DFT results

| crystal | symmetry | theory | result |
|---|---|---|---|
| SrMo2O2(P2O7)2 | P21/c | r²SCAN+U | electron effective mass along b 44 m₀ |
| monoclinic Bi2AgS3F | P21/m | DFT-r2SCAN | electron effective mass along b 0.26 m₀; electron effective mass at 2° from the normal to the bc plane 0.50 m₀; electron effective mass at 2° from the c axis 1.3 m₀ |
| hexagonal La3WO9B | P63 | DFT-r2SCAN | in-plane electron effective mass m*_ab 8.0 m₀; effective electron mass in the c direction 3.0 m₀ |
| La2Zr2O7 | Cmc21 | DFT-r2SCAN | effective mass of electrons along the crystallographic a axis 0.64 m₀; electron effective mass along b 4.8 m₀; effective electron mass in the c direction 5.9 m₀ |
| monoclinic InBrCl4 | C2/c | r²SCAN+rVV10 | electron effective mass at 5° from the normal to the bc plane 3.6 m₀; electron effective mass at 5° from the c axis 7.8 m₀; electron effective mass along b 18 m₀ |
| orthorhombic BaTe2O6 | Cmcm | DFT-r2SCAN | effective mass of electrons along the crystallographic a axis 0.71 m₀; effective electron mass in the c direction 1.4 m₀; electron effective mass along b 1.7 m₀ |
| monoclinic PuCs2Cl4F2 | C2/m | r²SCAN+rVV10 | electron effective mass along b 18 m₀ |
| CsBiMgTe3 | P21/m | r²SCAN+rVV10 | electron effective mass along b 0.13 m₀; electron effective mass at 4° from the a axis 0.65 m₀; electron effective mass in a direction tilted 4 degrees from the perpendicular to the ab plane 4.8 m₀ |
| monoclinic NiCu2GeS4 | C2 | DFT-r2SCAN | electron effective mass in a direction tilted 7 degrees from the perpendicular to the ab plane 2.0 m₀; electron effective mass along b 2.1 m₀; electron effective mass at 7° from the a axis 4.2 m₀ |
| monoclinic PuLiBr3 | P21/m | r²SCAN+rVV10 | electron effective mass along b 6.7 m₀; m_e* (8° from [101]) 33 m₀ |
| Rb3PaSe4 | Cmmm | r²SCAN+rVV10 | effective electron mass in the c direction 2.8 m₀ |
| monazite-type praseodymium vanadate | - | DFT-r2SCAN | electron effective mass in a direction tilted 4 degrees from the perpendicular to the ab plane 3.5 m₀; electron effective mass along b 4.2 m₀; electron effective mass at 4° from the a axis 13 m₀ |
| monoclinic P2O3 (phosphorus(III) oxide) | P21 | r²SCAN+rVV10 | m_e* (4° from [10−1]) 0.68 m₀; electron effective mass along b 2.3 m₀; m_e* (2° from [101]) 5.4 m₀ |
| monoclinic MnPbNaBr5 | C2/c | r²SCAN+U+rVV10 | electron effective mass at 3° from the c axis 0.50 m₀; electron effective mass at 3° from the normal to the bc plane 5.9 m₀; electron effective mass along b 12 m₀ |
| monoclinic IOCl | P21/c | r²SCAN+rVV10 | electron effective mass at 7° from the a axis 0.68 m₀; electron effective mass along b 0.99 m₀; electron effective mass in a direction tilted 7 degrees from the perpendicular to the ab plane 2.3 m₀ |
| trigonal Fr3YAs2O8 | P-3m1 | DFT-r2SCAN | in-plane electron effective mass m*_ab 0.37 m₀; effective electron mass in the c direction 0.40 m₀ |
| C17H15N7O | P-1 | r²SCAN+rVV10 | m_e* (2° from [101]) 1.5 m₀; electron effective mass at 17° from the a axis 23 m₀ |
| beta-hafnium nitride bromide | - | r²SCAN+rVV10 | in-plane electron effective mass m*_ab 0.60 m₀; effective electron mass in the c direction 30 m₀ |
| orthorhombic CrLaOS2 | Pnma | DFT-r2SCAN | electron effective mass along b 0.59 m₀; effective electron mass in the c direction 1.3 m₀; effective mass of electrons along the crystallographic a axis 6.8 m₀ |
| trigonal TmTbGeI2 | P3m1 | r²SCAN+rVV10 | in-plane electron effective mass m*_ab 0.23 m₀; effective electron mass in the c direction 1.3 m₀ |
| orthorhombic NaHF2 (sodium acid fluoride) | Pnnm | DFT-r2SCAN | effective mass of electrons along the crystallographic a axis 0.59 m₀; electron effective mass along b 0.60 m₀; effective electron mass in the c direction 0.61 m₀ |
| triclinic MgMn5CrP6O24 | P1 | r²SCAN+U | m_e* (3° from [011]) 8.7 m₀; m_e* (4° from [01−1]) 16 m₀ |
| monoclinic Ni3TeO6 (trinickel tellurate) | P21/c | r²SCAN+U | electron effective mass in a direction tilted 14 degrees from the perpendicular to the ab plane 0.35 m₀; electron effective mass at 14° from the a axis 0.39 m₀; electron effective mass along b 0.41 m₀ |
| monoclinic PuCa2BaCl8 | P2/m | r²SCAN+rVV10 | electron effective mass along b 0.52 m₀; m_e* (8° from [101]) 0.85 m₀; m_e* (10° from [10−1]) 1.6 m₀ |
| monoclinic SmNdTl2S4 | P2/m | r²SCAN+rVV10 | effective mass of electrons along the crystallographic a axis 0.62 m₀; electron effective mass along b 0.72 m₀; conduction-band effective mass normal to the (001) plane 6.4 m₀ |
| monoclinic PaCuBaS4 | P21/m | DFT-r2SCAN | electron effective mass at 3° from the a axis 8.7 m₀; electron effective mass along b 21 m₀; electron effective mass in a direction tilted 3 degrees from the perpendicular to the ab plane 30 m₀ |
| tetragonal Mg2Fr3H7 | I4/mmm | DFT-r2SCAN | in-plane electron effective mass m*_ab 0.49 m₀; effective electron mass in the c direction 13 m₀ |
| tetragonal Pr3Si6N11 | P4bm | DFT-r2SCAN | in-plane electron effective mass m*_ab 1.6 m₀; effective electron mass in the c direction 1.5 m₀ |
| monoclinic CdAgRbBr4 | P21/m | r²SCAN+rVV10 | electron effective mass along b 0.32 m₀; electron effective mass at 4° from the normal to the bc plane 0.35 m₀; electron effective mass at 4° from the c axis 0.39 m₀ |
| triclinic Cr2Mn6Ca7SrO23 | P1 | r²SCAN+U | effective mass of electrons along the crystallographic a axis 0.71 m₀; effective electron mass in the c direction 1.7 m₀; electron effective mass along b 8.1 m₀ |
| rhombohedral Pm3CeTl4S8 | R-3m | r²SCAN+rVV10 | in-plane electron effective mass m*_ab 3.9 m₀; effective electron mass in the c direction 5.0 m₀ |
| triclinic Ni5Li4O10 | P-1 | r²SCAN+U | m_e* (19° from [111]) 2.1 m₀; m_e* (9° from [01−1]) 2.8 m₀; electron effective mass at 3° from the a axis 11 m₀ |